At the MACE-MPA-0 (machine-learned potential) level, monoclinic platinum chromium oxide (PtCrO2) [No. 12] (+1.2% axial strain in the [001] direction) (remark: doubtful) shows an E_strain of 1.576 meV/atom and a σ (uniaxial, tension positive) of 3.798 GPa.

At the rigid-ion Morse (force field) level, monoclinic SnGe2SiO8 [No. 10] (+0.5% (001) biaxial strain) shows an E_strain of 0.670 meV/atom and an average in-plane stress (σ_xx + σ_yy)/2 (tensile > 0) of 2.203 GPa.